Computed values

When the (001) face of Y2Sb in Pnma (film thickness 14.4 Å) is calculated with SevenNet-l3i5 (machine-learned potential), the surface formation energy is 0.71 J m-2.